Cu4CrSe5 [P2/m] by r2SCAN+rVV10 => calculated density 6.03 g/cm^3, energy relative to competing phases 17 meV per atom, atomisation energy per atom 3.73 eV per atom, DOS(E_F) 0.45 per eV per atom
Au₅SbS₄ [Cm] by r2SCAN+rVV10 => net spin moment 0.00 μ_B/atom
Sr₂FeAuS₄ [Cmcm] by r2SCAN meta-GGA => net spin moment 0.00 μ_B/atom
Mg₁₉SiN₁₀S₂ [P6₃/mmc] by r2SCAN meta-GGA => computed energy gap 1.18 eV